First-principles data

AlBN2 (space group Cm), +4.5% uniaxial strain along [010] by DFT (PBEsol) (remark: doubtful) → hole effective mass (harmonic mean over directions) 1.326 m0
CaTi2O5 (space group Pmmn), at 15 GPa by DFT (PBE) → hole effective mass (harmonic mean over directions) 1.887 m0
LuAl<sub>2</sub>GaO<sub>6</sub> (space group R3, no. 146) by DFT (LDA) → hole effective mass (harmonic mean over directions) 3.006 m0
GeSi<sub>11</sub> (space group Cm, no. 8) by DFT (LDA) → hole effective mass (harmonic mean over directions) 0.256 m0
Ga<sub>4</sub>InP<sub>4</sub>As (space group R3m, no. 160) by DFT (r2SCAN) → hole effective mass (harmonic mean over directions) 0.241 m0
AuReO4 (space group I41/a) by DFT (PBEsol) → hole effective mass (harmonic mean over directions) 1.514 m0
Sr<sub>2</sub>H<sub>3</sub>I (space group P-3m1, no. 164), ε_[1-100] = -1%, uniaxial by DFT (PBE) → hole effective mass (harmonic mean over directions) 0.331 m0, strain energy 0.335 meV per atom, applied uniaxial stress (σ > 0 for tension) -0.489 GPa
AgSbCl4 (space group C2/m), +3% biaxial strain in the (100) plane by vdW-DF-cx (remark: doubtful) → hole effective mass (harmonic mean over directions) 2.182 m0
MgPb2TeO6 (space group Fm-3m), +1.5% biaxial strain in the (001) plane by DFT (r2SCAN) (remark: doubtful) → hole effective mass (harmonic mean over directions) 0.661 m0
GeSi3O8 (space group P2/m) by DFT (PBEsol) → hole effective mass (harmonic mean over directions) 1.237 m0
ordered Zr<sub>0.25</sub>Ti<sub>0.75</sub>O<sub>2</sub> (space group Cm, no. 8), -1.5% (010) biaxial strain by DFT (PBEsol) → hole effective mass (harmonic mean over directions) 2.442 m0, strain energy 5.636 meV per atom, average in-plane normal stress (+ tensile, − compressive) -4.896 GPa
ordered Mg<sub>0.25</sub>Zn<sub>0.75</sub>O (space group Amm2, no. 38) by DFT (PBE) → hole effective mass (harmonic mean over directions) 0.616 m0